DFT results

## Pt2 W1 (No. 63), (001) surface, slab thickness = 4.5 Å
r2SCAN results
density of states N(E) averaged over approximately E_F ± 0.2 eV: 0.788 states/eV per atom

## Au14 Mg1 Mn1 (No. 123), neutral antisite Mg on the Au sublattice (site 2 of 5), 32-atom host supercell
r2SCAN+rVV10 results
density of states N(E) averaged over approximately E_F ± 0.4 eV: 0.302 states/eV per atom
near-E_F spin polarization: -8.65 %
total spin magnetic moment of the cell: 9.274 μ_B
maximum atom-resolved spin moment: 4.474 μ_B

## Hf7Zr3 (Immm), (100) surface, 9.6 Å film
HSE06 results
density of states N(E) averaged over approximately E_F ± 0.2 eV: 0.936 states/eV per atom

## Ni1 Pt2 Si4 (No. 166), (11-20) surface, slab thickness = 5.7 Å
r2SCAN results
nearest-neighbor distance averaged over all atoms: 2.306 Å
slab thickness between the outermost nuclei: 4.040 Å
shortest interatomic distance: 2.227 Å

## Ag2 S2 Sn1 Te1 (No. 36), (100) surface, slab thickness = 12.3 Å
PBEsol results
ionization energy: 5.27 eV

## Sr1 Te2 (No. 140), (100) surface, slab thickness = 10.4 Å
PBEsol+D3 results
remark: doubtful: it includes the strain energy of another functional's geometry
γ_surf: 0.66 J/m2

## Bi1 Sn5 Y8 (No. 82)
vdW-DF3-opt2 results
density of states N(E) averaged over approximately E_F ± 0.4 eV: 0.688 states/eV per atom

## Al1 Fe4 W1 (No. 216), Zn on the Al site, 1/4 substitution
PBEsol results
energy of substitution: 0.87 eV

## Ti3W3Al2 (R32)
HSEsol results
computed VBM–CBM gap: 0.00 eV

## Ir4 La1 Se8 (No. 166), P on the Se site (site 1 of 2), 1/16 substitution
optB88-vdW results
density of states N(E) averaged over approximately E_F ± 0.4 eV: 0.326 states/eV per atom

## Ge2 Ni1 Pt1 Ti2 (No. 6), neutral Ti-site vacancy (site 8 of 8), relative to the pure elements, supercell of 48 atoms
PET-OMAD-S (machine-learned potential) results
formation enthalpy: 3.82 eV

## LiO (Pnma), (001) surface, 15.4 Å film
HSE06 results
conduction band minimum below the vacuum level: 0.99 eV